Simulation summary

Formula & Space group & Method & Result \\
\hline
Cs3K2NaAs2 & C2/m & r2SCAN & average distance between Na and its 2 nearest neighbours 2.794 Å; average distance between K and its 2 nearest neighbours 3.306 Å \\
Na$_3$AuCo$_4$O$_8$ & Imm2, #44 & HSE06 & average distance between Na and its 2 nearest neighbours 2.252 Å \\